amorphous SiO2 with 4.1 OH/nm², aniline adsorbed, supercell area of 1.45 nm² by transition-state theory on rev-vdW-DF2//r2SCAN+rVV10 (remark: not checked against measurements; one patch of a glass that a learned potential made; the slab has a lower form) -> Ea(molecular desorption, 250 °C) in the Arrhenius rate law 0.92 eV, log10 of the molecular desorption rate constant in s⁻¹ at 150 °C 6.3, log10 of the molecular desorption rate constant in s⁻¹ at 250 °C 8.5, log10 of the molecular desorption rate constant in s⁻¹ at 350 °C 9.9, log10 of the molecular desorption rate constant in s⁻¹ at 450 °C 10.9
amorphous Si3N4 with 4.3×10¹⁴ cm⁻² NH2 and 4.3×10¹⁴ cm⁻² NH, tetrakis(tert-butoxo)hafnium adsorbed on a full inhibitor layer of acetic acid (bound by AcOH + NH2* → C2H3O2* + NH3; 4.3 per nm²), supercell area of 1.16 nm² by transition-state theory on r2SCAN+rVV10 (remark: not checked against measurements; crowded by its periodic images; one patch of a glass that a learned potential made; the slab has a lower form; with estimated vibrations) -> Ea(molecular desorption, 250 °C) in the Arrhenius rate law 0.85 eV, log10 of the desorption prefactor of the molecularly adsorbed species in s⁻¹ at 250 °C 20.8, log10 of the molecular desorption rate constant in s⁻¹ at 150 °C 10.7, log10 of the molecular desorption rate constant in s⁻¹ at 250 °C 12.6
bare W(110), tricarbonyl(trimethylenemethane)ruthenium adsorbed, 1.13 nm² cell by transition-state theory on r2SCAN+rVV10 (remark: the adsorbed molecule has a nearly broken bond) -> Ea(molecular desorption, 250 °C) in the Arrhenius rate law 6.28 eV, log10 of the desorption prefactor of the molecularly adsorbed species in s⁻¹ at 250 °C 20.8, log10 of the molecular desorption rate constant in s⁻¹ at 150 °C -54.1, log10 of the molecular desorption rate constant in s⁻¹ at 250 °C -39.7, log10 of the molecular desorption rate constant in s⁻¹ at 350 °C -30.1, log10 of the molecular desorption rate constant in s⁻¹ at 450 °C -23.1